| formula | symmetry | functional | result | measured |
|---|---|---|---|---|
| Fe₂TaIn | #225 | r2SCAN meta-GGA | density 11.27 g/cm³; formation energy with respect to competing phases 99 meV per atom; cohesive energy Ec 4.88 eV per atom; total DOS at the Fermi energy 0.36 per eV per atom | - |
| LiCN | Pnma | DFT (PBE) | density 1.00 g/cm³; formation energy with respect to competing phases 302 meV per atom; cohesive energy Ec 5.18 eV per atom | density = 1.0755 g/cm³ (orthorhombic) |
| RaCeO₃ | #167 | r2SCAN meta-GGA | density 7.75 g/cm³; cohesive energy Ec 6.16 eV per atom | - |
| NaFeGe | #129 | r2SCAN meta-GGA | density 4.35 g/cm³; formation energy with respect to competing phases 112 meV per atom; cohesive energy Ec 3.24 eV per atom; total DOS at the Fermi energy 0.46 per eV per atom | - |
| UOs2Be2 | I4/mmm | r2SCAN meta-GGA | density 14.52 g/cm³; cohesive energy Ec 6.01 eV per atom; total DOS at the Fermi energy 0.798 per eV per atom | - |
| CsH₂PO₄ | #43 | r2SCAN meta-GGA | density 3.21 g/cm³; formation energy with respect to competing phases -15 meV per atom; cohesive energy Ec 4.47 eV per atom | CsH2PO4 (P21/m): density = 3.304 g/cm³ (298 K) |
| Na₄SiO₄ | #114 | DFT (PBE) | density 2.56 g/cm³; cohesive energy Ec 4.40 eV per atom | Na4SiO4 (P-1): density = 2.5 g/cm³ |
| TlNi2Se2 | I4/mmm | r2SCAN+rVV10 | density 8.10 g/cm³; formation energy with respect to competing phases 40 meV per atom; cohesive energy Ec 3.82 eV per atom; total DOS at the Fermi energy 0.50 per eV per atom | - |
| KPt₄P | #125 | r2SCAN meta-GGA | density 11.70 g/cm³; formation energy with respect to competing phases 155 meV per atom; cohesive energy Ec 4.72 eV per atom; total DOS at the Fermi energy 0.74 per eV per atom | - |
| TlMnF4 | P-1 | r2SCAN+U+rVV10 | density 6.45 g/cm³; formation energy with respect to competing phases 61 meV per atom | - |
| B1 BaO | - | r2SCAN+rVV10 | density 6.06 g/cm³; formation energy with respect to competing phases -513 meV per atom; cohesive energy Ec 5.37 eV per atom | density = 6.09 g/cm³ (halite, calculated from molar volume), cohesive energy = 5.15 eV per atom (from formation heats) |
| Co(SO₄)F | #15 | r2SCAN+U | density 3.44 g/cm³; formation energy with respect to competing phases 32 meV per atom | - |
| cubic EuCl₂ | - | r2SCAN+rVV10 | density 4.52 g/cm³; formation energy with respect to competing phases 24 meV per atom; cohesive energy Ec 4.49 eV per atom | EuCl2 (PbCl2 type, Pnma): density = 4.9 g/cm³ (298 K, X-ray diffraction) |
| stannite Ag₂ZnSnS₄ | - | r2SCAN+rVV10 | density 4.86 g/cm³; formation energy with respect to competing phases 27 meV per atom; cohesive energy Ec 3.44 eV per atom | Ag2ZnSnS4 (pirquitasite, I-4): density = 4.822 g/cm³ (calculated from X-ray cell, X-ray diffraction) |
| MnV₂O₆ | #136 | r2SCAN meta-GGA | density 4.86 g/cm³; formation energy with respect to competing phases 37 meV per atom; cohesive energy Ec 5.72 eV per atom; total DOS at the Fermi energy 0.40 per eV per atom | - |
| Ti₂TcAl | #123 | r2SCAN meta-GGA | density 5.94 g/cm³; formation energy with respect to competing phases -27 meV per atom; cohesive energy Ec 5.38 eV per atom; total DOS at the Fermi energy 0.35 per eV per atom | - |
| Rh2Si | P-62m | r2SCAN meta-GGA | density 9.62 g/cm³; formation energy with respect to competing phases 72 meV per atom; cohesive energy Ec 5.86 eV per atom; total DOS at the Fermi energy 0.72 per eV per atom | Rh2Si (α-Co2Si type, Pnma): density = 9.9 g/cm³ |
| RbNaIrO₄ | #13 | r2SCAN meta-GGA | density 5.32 g/cm³; formation energy with respect to competing phases 24 meV per atom; cohesive energy Ec 4.17 eV per atom | - |
| Lu2Mn6O9 | Cmcm | r2SCAN+U | density 6.88 g/cm³ | - |
| Mn₂RuO₄ | #76 | r2SCAN meta-GGA | density 5.88 g/cm³; formation energy with respect to competing phases 92 meV per atom; cohesive energy Ec 5.09 eV per atom | - |
| RbAlSiS₄ | #82 | r2SCAN meta-GGA | density 2.33 g/cm³; formation energy with respect to competing phases -31 meV per atom; cohesive energy Ec 4.22 eV per atom | - |
| BaGe2As2 | P42mc | r2SCAN meta-GGA | density 5.34 g/cm³; formation energy with respect to competing phases -29 meV per atom; cohesive energy Ec 3.73 eV per atom | density = 5.37 g/cm³ (single crystal, measured density) |
| Ba₂Bi₂Te₂S₃ | #115 | r2SCAN+rVV10 | density 5.82 g/cm³; formation energy with respect to competing phases 81 meV per atom; cohesive energy Ec 3.85 eV per atom | - |
| Rb4CaCl6 | R-3c | r2SCAN+rVV10 | density 2.83 g/cm³; formation energy with respect to competing phases -8 meV per atom; cohesive energy Ec 3.67 eV per atom | - |